- AgIrMg2 (space group No. 194): DFT-r2SCAN net spin moment 0.0 μB/atom
- SrCu2Si2 (space group I4/mmm): DFT-r2SCAN net spin moment 0.0 μB/atom
- MgCuF4 (space group No. 12): r2SCAN+U net spin moment 0.0 μB/atom
- Mo2ScB6 (space group No. 166): DFT-r2SCAN net spin moment 0.0 μB/atom
- Ta2TmB6 (space group No. 191): DFT-r2SCAN (remark: 4f moments left out) net spin moment 0.0 μB/atom
- Pb2Cu (space group No. 136): DFT-r2SCAN net spin moment 0.0 μB/atom
- AlLaCaSiO6 (space group No. 216): DFT-r2SCAN net spin moment 0.0 μB/atom
- ZnHg2Tl2S4 (space group No. 60): r2SCAN+rVV10 net spin moment 0.0 μB/atom
- β-BeCl2: r2SCAN+rVV10 net spin moment 0.0 μB/atom
- Al2Mg3B10 (space group No. 191): DFT-r2SCAN net spin moment 0.0 μB/atom
- Y4BiPdSe3 (space group R3m): r2SCAN+rVV10 net spin moment 0.0 μB/atom
- NbBe2N3 (space group No. 9): DFT-r2SCAN net spin moment 0.0 μB/atom